First-principles data

One HF molecule in densified form of amorphous SiO2 (at one cell's lowest site, centred 2.53 Å from the nearest atom of the undisturbed glass, closest contact H to O 1.63 Å) was studied in r²SCAN+rVV10 (remark: not checked against measurements; the glass is a bond-switching model), where its solution energy (from the free gas, negative if bound) equals -0.49 eV and its zero-point correction to the solution energy equals 0.09 eV. Rh_i in amorphous Si3N4 (charge +1, Fermi level at mid-gap, mean over cells' lowest sites) was studied in DFT-r2SCAN (remark: not checked against measurements; a learned potential made the glass; the guest binds to a flaw of the glass in some cells), where its solution energy (against bulk Rh) equals 2.01 eV and its solution energy (against a free Rh atom) equals -3.39 eV. Within PBEsol on r²SCAN geometries, a Cu_Zr center in zirconium diboride (P6/mmm, no. 191) (remark: not checked against measurements; may not be converged with the cell's size) is found to have a solution energy (against bulk Cu and bulk Zr) of 5.08 eV. Within rev-vdW-DF2 on r²SCAN+rVV10 geometries, one Ne atom in porous organosilicate glass (SiCOH) with a CH3:Si ratio of 2:3 (Si27C18O45H54 model) (at one cell's lowest site, centred 3 Å from the nearest atom of the undisturbed glass, closest contact Ne to H 2.99 Å) (remark: not checked against measurements; the glass is a bond-switching model) is found to have a solution energy (from the free gas, negative if bound) of -0.08 eV. Within PBE0-D3(BJ) on r²SCAN+rVV10 geometries, one CO2 molecule in amorphous SiBCN containing 8 atomic percent hydrogen (modeled as Si28B24N54C8H10) (at one cell's lowest site, centred 2.62 Å from the nearest atom of the undisturbed glass, closest contact O to H 2.07 Å) (remark: not checked against measurements; the glass is a bond-switching model; for the intact gas, which may also react with the glass) is found to have a solution energy (from the free gas, negative if bound) of -0.28 eV. An Al_N center in tantalum nitride (P-6m2, no. 187) was studied in RPBE on r²SCAN geometries (remark: not checked against measurements; may not be converged with the cell's size), where its solution energy (against bulk Al and N2) equals 8.61 eV. Within HSE06 on r²SCAN geometries, an extra aluminum atom in organosilicate glass (SiCOH) with one methyl group per three Si (charge +2, Fermi level at mid-gap, mean over cells' lowest sites) (remark: not checked against measurements; the glass is a bond-switching model) is found to have a solution energy (against a free Al atom) of -0.54 eV. One NO molecule in amorphous organosilicate dielectric (SiCOH) averaging 0.33 methyl groups per silicon atom (simulated as Si30C10O55H30) (at one cell's lowest site, centred 2.87 Å from the nearest atom of the undisturbed glass, closest contact O to H 2.79 Å) was studied in r²SCAN on r²SCAN+rVV10 geometries (remark: not checked against measurements; the glass is a bond-switching model; the search can miss sites where the gas takes an electron or reacts), where its solution energy (from the free gas, negative if bound) equals -0.11 eV. One HCl molecule in a-SiCN:H (39 at.% H, Si36N22C28H54) (at one cell's lowest site, centred 2.27 Å from the nearest atom of the undisturbed glass, closest contact H to C 2.06 Å) was studied in r²SCAN on r²SCAN+rVV10 geometries (remark: not checked against measurements; the glass is a bond-switching model; for the intact gas, which may also react with the glass), where its solution energy (from the free gas, negative if bound) equals -0.12 eV. Ti_i in amorphous Cu50Ta50 (relaxed from the largest voids, mean over sites) was studied in PBEsol on r²SCAN geometries (remark: not checked against measurements; a learned potential made the glass), where its solution energy (against bulk Ti) equals 0.43 eV. an extra Ru atom in amorphous HfSiO4 (charge -1, Fermi level at mid-gap, mean over cells' lowest sites) was studied in DFT-r2SCAN (remark: not checked against measurements; a learned potential made the glass), where its solution energy (against bulk Ru) equals 4.44 eV and its solution energy (against a free Ru atom) equals -1.83 eV. Within DFT-r2SCAN, Al_i in amorphous W2N (relaxed from the largest voids, mean over sites) (remark: not checked against measurements; a learned potential made the glass; the glass settled further at some sites) is found to have a solution energy (against bulk Al) of -0.07 eV. Within DFT-r2SCAN, a H_i center in ditungsten carbide (P-31m, no. 162) (most stable site, H next to 6 W and 2 C, H taken from H2 gas) (remark: not checked against measurements) is found to have a solution energy (without zero-point energy) of 0.61 eV and a solution energy (with zero-point energy) of 0.58 eV. One N2 molecule in Si3N4 (amorphous) (at one cell's lowest site, centred 2.52 Å from the nearest atom of the undisturbed glass, closest contact N to N 2.39 Å) was studied in r²SCAN+rVV10 (remark: not checked against measurements; a learned potential made the glass; for the intact gas, which may also react with the glass), where its solution energy (from the free gas, negative if bound) equals 1.17 eV and its zero-point correction to the solution energy equals 0.07 eV. an extra In atom in amorphous Al2O3 (charge +1, Fermi level at mid-gap, mean over cells' lowest sites) was studied in PBEsol on r²SCAN geometries (remark: not checked against measurements; a learned potential made the glass), where its solution energy (against bulk In) equals 1.13 eV and its solution energy (against a free In atom) equals -1.59 eV. The N–vacancy complex in tungsten (Im-3m, no. 229) (N next to 5 W, including the vacancy's formation, N taken from N2 gas) was studied in r²SCAN+rVV10 on rescaled r²SCAN geometries (remark: not checked against measurements), where its solution energy (without zero-point energy) equals 2.41 eV and its solution energy (with zero-point energy from r2SCAN) equals 2.43 eV. Within PBEsol on rescaled r²SCAN geometries, O trapped at a vacancy of Ti in TiAl3 (I4/mmm) (O next to 3 Al and 1 Ti, including the vacancy's formation, O taken from H2O with release of H2, removed Ti referred to the pure element) (remark: not checked against measurements) is found to have a solution energy (without zero-point energy) of 1.99 eV and a solution energy (with zero-point energy from r2SCAN) of 1.76 eV. interstitial Ga in organosilicate glass (SiCOH) with a CH3/Si ratio of 2/3 (charge 0, mean over cells' lowest sites) was studied in r²SCAN+rVV10 on r²SCAN geometries (remark: not checked against measurements; the glass is a bond-switching model), where its solution energy (against bulk Ga) equals 2.54 eV and its solution energy (against a free Ga atom) equals -0.49 eV. O at a vacancy trap on the Ru sublattice of ruthenium monosilicide (Pm-3m, no. 221) (O next to 2 Si and 1 Ru, including the vacancy's formation, O taken from O2 gas, removed Ru referred to the pure element) was studied in DFT-r2SCAN (remark: not checked against measurements), where its solution energy (without zero-point energy) equals 1.18 eV and its solution energy (with zero-point energy) equals 1.22 eV. Ag_i in amorphous As2Se3 (charge 0, mean over cells' lowest sites) was studied in DFT-r2SCAN (remark: not checked against measurements; a learned potential made the glass; charge or spin leaves the guest in some cells; the guest binds to a flaw of the glass in some cells), where its solution energy (against bulk Ag) equals 0.31 eV and its solution energy (against a free Ag atom) equals -2.56 eV. Within RPBE on rescaled r²SCAN geometries, Ar trapped at a vacancy in Rh (Fm-3m) (Ar next to 12 Rh, including the vacancy's formation, Ar taken from Ar gas) (remark: not checked against measurements) is found to have a solution energy (without zero-point energy) of 7.25 eV and a solution energy (with zero-point energy from r2SCAN) of 7.28 eV. Bi_i in amorphous Ti42C17N41 (relaxed from the largest voids, mean over sites) was studied in PBEsol on r²SCAN geometries (remark: not checked against measurements; a learned potential made the glass; the glass settled further at some sites), where its solution energy (against bulk Bi) equals 1.10 eV. Within DFT-r2SCAN, an extra Na atom in amorphous TiSi2O6 (charge +1, Fermi level at mid-gap, mean over cells' lowest sites) (remark: not checked against measurements; a learned potential made the glass) is found to have a solution energy (against bulk Na) of -3.10 eV and a solution energy (against a free Na atom) of -4.17 eV. An Ag_i center in tungsten disilicide (I4/mmm, no. 139) was studied in RPBE on r²SCAN geometries (remark: not checked against measurements; may not be converged with the cell's size), where its solution energy (against bulk Ag) equals 6.92 eV.